MoHf₂Se₄Te₂ (P6̄m2, hexagonal), in the W₂MoSe₄Te₂ lattice by HSE → calculated band gap 0.0 eV
Pd3PtNi6 (Pm), Pm order with 54% unlike pairs by PBEsol+DMFT → largest lasting moment of a d shell in the paramagnet 0.550 μB, largest instantaneous moment of a d shell 1.060 μB, mass enhancement of the quasiparticles 2.661
In₈AuAg₃ (Ibam, orthorhombic) by r²SCAN → formation energy -0.1 eV per atom
Sc₂B₃N₅ (I4̄m2, tetragonal) by RPA@r²SCAN → formation energy -0.9 eV per atom
CsVBr6 (F-43m) by PET-OMat-S (machine-learned potential) → formation energy -1.1 eV per atom
AlCo₂Ge (Fm3̄m, cubic) by GGA-PBEsol → density of states within about 0.2 eV of the Fermi level 0.389 states/eV per atom, mean Fermi velocity 4.804 10⁵ m/s, spin polarisation near the Fermi level 34.53 %, shear modulus (Hill average) 89.60 GPa, Young's modulus (Hill average) 233.7 GPa, elastic constant C11 287.0 GPa
Hg₄CdZnS₂Se₄ (Cm, monoclinic), (100) biaxial strain, ε = +3% by PET-MAD-S 1.6 (machine-learned potential) → volume 28 Å³ per atom
C₄H₄O₂ (P2₁, monoclinic), (001) biaxial strain, ε = +3% by evGW@r²SCAN → calculated band gap 8.0 eV
SnZrTe₁₀ (Amm2, orthorhombic), at p = 6 GPa by r²SCAN+rVV10 → longest distance from Te to its first shell of neighbours 3.942 Å, change in volume -16.40 %
GaZnCuIr (I4̄m2, tetragonal) by r²SCAN → lattice constant a 3.821 Å, lattice constant c 7.305 Å, density 12.17 g/cm³, mean distance to the nearest neighbour 2.643 Å
Au₅CrAs (P4/mmm, tetragonal) by GGA-PBEsol (remark: not the ground state) → volume 18 Å³ per atom
Co₂SrBa₃O₉ (P3̄m1, trigonal) by r²SCAN → density of states within about 0.4 eV of the Fermi level 0.549 states/eV per atom, spin polarisation near the Fermi level -94.70 %, largest spin moment on one atom 1.386 μB
Cr₂V₂C₃ (C2/m, monoclinic), (001) biaxial strain, ε = +0.5% by GGA-PBEsol → volume 10 Å³ per atom
Fe₂PdTe₄ (C2/m, monoclinic), up-down-up-down spin configuration by r²SCAN (remark: doubtful) → energy relative to the parallel start -38.01 meV per Fe atom
VTaGe (I4/mmm, tetragonal) by OFR2 → density of states within about 0.2 eV of the Fermi level 0.602 states/eV per atom
Sr₄PBiO (I4mm, tetragonal) by SCAN+rVV10 → volume 29 Å³ per atom
Ba2LuScAu2Te6 (C2/m) by r²SCAN (remark: doubtful: it includes the strain energy of another functional's geometry) → formation energy -1.3 eV per atom
AlWS₄ (Cmmm, orthorhombic) by GGA-PBEsol (remark: without LO-TO splitting) → highest zone-center phonon frequency 437 cm⁻¹
Ni₃Pu (R3̄m, rhombohedral) by GGA-PBEsol → spin polarisation near the Fermi level 70.65 %, largest spin moment on one atom 4.519 μB
Au₃Na₂CsSb₂ (R3̄m, rhombohedral) by OFR2 → hole mass (harmonic mean over directions) 0.197 m_e, median energy of the optical transitions 2.168 eV
Zn₃Ir₅ (Cmmm, orthorhombic) by HSE → density of states within about 0.2 eV of the Fermi level 0.571 states/eV per atom
Al₄ZnAs₄S (R3m, rhombohedral), (0001) biaxial strain, ε = -1.2% by GGA-PBEsol → hole mass (harmonic mean over directions) 0.298 m_e, energy relative to the unstrained cell 3.151 meV/atom, mean in-plane stress, positive in tension -1.927 GPa
CsCN₅O₂ (Cc, monoclinic), in the RbCN₅O₂ lattice by HSE → calculated smallest direct gap 4.444 eV
Zn₄SSe₃ (Amm2, orthorhombic), -1% axial strain in the [010] direction by LMBJ → mean electron effective mass 0.22 electron masses